Zr in siliceous STF zeolite containing 2 Ge by r²SCAN-D4 => binding of H2O 77.7 kJ/mol, density 1.95 g/cm³, largest sphere that passes 4.6 Å